Calculations on sulfur incorporated on the nitrogen sublattice (S_N) in Al7 In1 N8 (Cm) (ordered alloy structure, 2a position with 4 bonds to Al averaging 1.94 Å in the host, μ − μ(element) = -1.41 eV for S and -0.2 eV for N) with r²SCAN with HSE06 band edges (remark: not converged with the cell's size; not checked against measurements) yield a defect formation energy ΔH_D,q (q = +1, E_F = E_V) of -0.24 eV, a defect formation energy ΔH_D,q (q = -1, E_F = E_V) of 9.48 eV and an E_form (E_F at midgap) of 2.03 eV. With r²SCAN+rVV10 with HSE06 band edges, we obtain for cobalt incorporated on the molybdenum sublattice (Co_Mo) in 2H-MoS2 (dopant-favourable growth limit, (Δμ_Co, Δμ_Mo) = (-0.9, -2.31) eV with respect to the elements) (remark: not checked against measurements) a defect formation energy ΔH_D,q (q = +1, E_F = E_V) of 2.71 eV, a defect formation energy ΔH_D,q (q = 0, E_F = E_V) of 2.77 eV, a defect formation energy ΔH_D,q (q = -1, E_F = E_V) of 3.45 eV, a defect formation energy ΔH_D,q (q = -2, E_F = E_V) of 4.47 eV, a defect formation energy ΔH_D,q (q = -3, E_F = E_V) of 6.26 eV and an E_form (E_F at midgap) of 2.71 eV.